Calculated properties

1. ordered IrSbSe0.25S0.75 in #146: GGA-PBEsol energy of mixing from IrSbSe and IrSbS in the P213 structure 9.040 meV/atom, hole mass (harmonic mean over directions) 0.446 m_e